First-principles data

When C₆H₃Cl₃ [C2/c] is calculated with HSE06+D3, the theoretical smallest valence-to-conduction band gap at the same k-point is 4.862 eV.